[DFT-HSE06] La3WN5 [I4/mcm]: computed least direct gap = 1.64 eV, computed band gap with spin-orbit coupling = 1.58 eV, computed least direct gap with spin-orbit coupling = 1.60 eV
[DFT-HSE06] K2SBr2Cl4 [I4/m]: computed least direct gap = 2.73 eV, computed band gap with spin-orbit coupling = 2.26 eV
[DFT-HSE06] C16H17IO3 [P-1]: computed least direct gap = 4.31 eV, computed band gap with spin-orbit coupling = 4.29 eV, computed least direct gap with spin-orbit coupling = 4.29 eV
[DFT-HSE06] RbCaCoBr5 [C2/c]: computed least direct gap = 4.41 eV
[DFT-HSE06] C6H16N2S4W [P-1]: computed least direct gap = 3.16 eV, computed band gap with spin-orbit coupling = 3.16 eV, computed least direct gap with spin-orbit coupling = 3.16 eV
[DFT-HSE06] Sr2Cu2ThSe5 [C2/m]: computed least direct gap = 1.48 eV, computed band gap with spin-orbit coupling = 1.28 eV, computed least direct gap with spin-orbit coupling = 1.47 eV
[DFT-HSE06] Ca3GdSb3 [Cc]: computed least direct gap = 1.20 eV, computed band gap with spin-orbit coupling = 0.70 eV
[DFT-HSE06] Rb3Pm2AcTe6 [C2/m] (remark: 4f levels left out): computed least direct gap = 2.59 eV